Crystal & Space group & Case & Method & Remark & Result \\
\hline
gaseous BCl(NH2)2 & - & name: diaminochloroborane & G0W0@ωB97X-D3(BJ)//ωB97X-D3(BJ) & - & binding energy of occupied level 7 (counted from the highest, with levels of like energy grouped) 17.4 eV; binding energy of occupied level 8 (counted from the highest, with levels of like energy grouped) 17.8 eV; binding energy of occupied level 9 (counted from the highest, with levels of like energy grouped) 18.2 eV \\
the reaction HCHO* → CH2* + O* on Mo(110) precovered with 1.7 C6H6 per nm² & - & 1.75 nm² cell & harmonic transition-state theory on r²SCAN+rVV10//rev-vdW-DF2 & the same calculation in rev-vdW-DF2 missed its lab check on clean surfaces' barriers; any barrier to entering the layer is left out & log10 of the reaction probability per collision from the gas (300 °C, if the layer doesn't block it) 0.0 \\
HfZrO4 & Pc & Al on Hf's site next to La on Zr's site, polar orthorhombic phase, Hf and Zr in alternate (001) planes, charge -1, spin 1/2, about C1 symmetry, nucleus: La with 8 O at 2.32 to 2.75 Å, part of the defect, 2.5 Å from the atom with the most spin & r²SCAN on HSE06 geometries & this charge is never the stable one & net spin on the atom (in its Voronoi cell) 0.013 electrons \\
amorphous multicomponent oxide with In, Ga and Zn cations in a mole ratio of 3:1:2 & - & O atom (bonded to 1 In and 2 Ga; 3.04 Å from the defect) at two interstitial H from a split H2 (charge 0; as one H on metal and a hydroxyl; the metals nearest to either H are Zn at 1.6 Å, Zn at 1.9 Å, Ga at 2.3 Å, Zn at 2.5 Å and In at 2.7 Å) & HSE06 on r²SCAN geometries & such values missed their lab check; a learned potential made the glass; includes a lasting rearrangement of the glass & quadrupole coupling C_Q of ¹⁷O 5.19 MHz \\
hydroxylated monoclinic HfO2(-111), with 2.3 terminal OH and 2.3 bridging OH per nm² & - & Ti atom (bonded to 4 O, and to O of the surface) of intact adsorbed Ti(OMe)4, coverage 0.76 per nm² & PBEsol ΔSCF on r²SCAN+rVV10 geometries & not checked against measurements; a bond of the surface opens; less sure, as electrons probably drifted into a level that the hole pulls down; less sure for a transition metal in a compound & core-level Ti 2p3/2 binding-energy shift (relative to Ti bonded to 4 O in gaseous Ti(OMe)4) 0.52 eV \\
[Ni(C$_5$H$_7$O$_2$)$_2$(H$_2$O)$_2$](aq) & - & octahedral, triplet, ligand bound by 4 carbonyl O; ligand, in any protonation state: acetylacetonate & B3LYP-D4/C-PCM with no outer waters & - & shortest bond length from Ni to the ligand's carbonyl O 2.018 Å; longest bond length from Ni to the ligand's carbonyl O 2.029 Å; bond length from Ni to water 2.168 Å \\
α-cristobalite SiO$_2$(101) terminated by 4.9 non-geminal single silanol groups per nm² & - & reaction O-Cu(hfac)* + H2 → O-CuH* + Hhfac (co-reactant's ligand exchange; following O-H* + Cu(hfac)2 → O-Cu(hfac)* + Hhfac; the grafted Cu is bonded to one O of the surface), 1.63 nm² surface cell & RPBE//r²SCAN+rVV10 & r2SCAN+rVV10 missed its lab check on barriers & activation barrier (from the adsorbed state) 1.06 eV; transition-state energy (relative to the separated reactants) 1.14 eV; reverse barrier (from the adsorbed products) 0.08 eV; overall barrier (largest rise from any state to a later one, desorption included) 1.14 eV \\
bare Rh(111) & - & ordered monolayer of the alcohol C12H26O (R-OH → RO* + ½ H2, R = dodecyl), 5.36 molecules per nm², 1 per cell & rev-vdW-DF2 & not checked against measurements & reaction energy per molecule (from the uncoated surface and the gas, negative if favourable) -1.13 eV; reaction energy per area (from the uncoated surface and the gas, negative if favourable) -6.0 eV/nm²; work function of the uncoated surface 5.46 eV \\